First-principles data

monoclinic vanadium dioxide (VO2) in C2/m / HISS (remark: doubtful) / theoretical Eg 1.75 eV; vs observed: VO2 (monoclinic): band gap 0.6 eV (semiconducting phase, approximate value)